Simulation summary

## interstitially incorporated H close to where the HfO2/SiO2 stack meets a strained Si0.75Ge0.25(001) layer pseudomorphic to Si, in amorphous SiO2, 1.4 Å from interface 1, where the upper (001) face of Si0.75Ge0.25 meets SiO2, in charge state +1 bonded to 2 Si, in charge state -1 to 1 Si
HSE06 results
remark: one site in one model; its rebonding leaves an atom further out short of a bond; this method missed its lab check
defect level above the Si0.75Ge0.25 VBM for a change of charge from 0 to -1 with atoms frozen in the initial-state geometry: 0.97 eV
E_relax after vertical transition (0 → -1): 0.32 eV
mass-weighted distortion ΔQ (0/-1): 2.9 amu^½ Å